| Crystal | Space group | Case | Method | Remark | Result |
|---|---|---|---|---|---|
| krypton | No. 194 | - | DFT-LDA | - | shear modulus (Hill average) 3.25 GPa; Young's modulus (Hill average) 8.44 GPa; energy relative to the fcc structure -0.01 meV/atom; Poisson's ratio (Hill average) 0.297 |
| Co1 Pt3 Si4 Y2 | No. 115 | - | r2SCAN meta-GGA | - | transverse speed of sound in a polycrystal 2.613 km/s; elastic Debye temperature 341.5 K |
| Cs2GeCl2At2 | I4/mmm | - | HSE06 hybrid DFT | - | volume 41.3 Å³/atom |
| Cu4 Fr3 Rb1 | No. 47 | - | vdW-DF2 | doubtful: the gap is so narrow that the bands may be crossed or inverted | calculated smallest direct gap 0.152 eV |
| As2 C2 F12 N2 Te4 | No. 14 | 2 GPa | HISS | - | calculated smallest direct gap 2.078 eV |
| In5 La1 Sr4 | No. 123 | - | HSE06 hybrid DFT | - | calculated band gap 0.00 eV |
| F6 Fe1 Pt1 | No. 148 | - | SevenNet-l3i5 (machine-learned potential) | without LO-TO splitting | highest zone-center phonon 464 cm-1 |
| C2H14F4O5TeZr | No. 2 | - | SevenNet-0+D3(BJ) (machine-learned potential) | without LO-TO splitting | highest zone-center phonon 3501 cm-1 |
| Ag2 In1 S2 Se1 | No. 9 | (001) in-plane biaxial strain of +2% | GGA-PBEsol | doubtful: the average over energy may be far from the value at the Fermi level itself, and can even change the other way | density of states within about 0.4 eV of the Fermi level 0.461 states/eV per atom |
| Ni9ZnBi2 | P4/mmm | - | r2SCAN-L | - | calculated band gap 0.00 eV |
| Hg2 Mg3 Se1 Te4 | No. 160 | (0001) in-plane biaxial strain of -1% | HSE06 hybrid DFT | - | calculated band gap 1.20 eV |
| Hf4 Se10 Zr1 | - | 2D slab, under an in-plane biaxial strain of +1.5% | DFT-LDA | - | electron affinity 5.23 eV |
| Co1 Ni1 Re6 | No. 187 | - | DFT-LDA | - | density of states within about 0.2 eV of the Fermi level 0.818 states/eV per atom |
| F6 Mn1 Sr1 | No. 149 | cell parameters taken from CaMnF6 | WC | - | magnetic moment 0.38 μB/atom |
| Mn2 Mo1 N1 | No. 166 | - | N12 | not the ground state | formation energy -0.09 eV/atom |
| delafossite YCuO2 | No. 166 | +3% biaxial strain in (0001), no Poisson relaxation | HSE06 hybrid DFT | - | calculated smallest direct gap 4.040 eV; hole mass (harmonic mean over directions) 2.696 m_e; energy relative to the unstrained cell 19.74 meV/atom; mean in-plane stress, positive in tension 6.890 GPa |